Formula, Case, Functional, Remark, Enthalpy of mixing from the two-dimensional end members HfZrP2Cl2 and HfZrP2I2 of the same structure type [meV per atom]
Cl1 Hf1 I1 P2 Zr1, two-dimensional (2D) nanosheet, r2SCAN, doubtful: it includes the strain energy of another functional's geometry, 1.653
Cl1 Hf2 I3 P4 Zr2, two-dimensional (2D) nanosheet, MACE-MPA-0+D3(BJ) (machine-learned potential), -, 8.848